Compound & Space group & Theory & Remark & Total energy with respect to the Ima2 structure [meV per atom] \\
\hline
stishovite (SiO2) & P4_2/mnm, No. 136 & PBE & doubtful: it includes the strain energy of another functional's geometry & 193.6 \\
rutile GeO2 & P4_2/mnm, No. 136 & LAK & doubtful: it includes the strain energy of another functional's geometry & -127.7 \\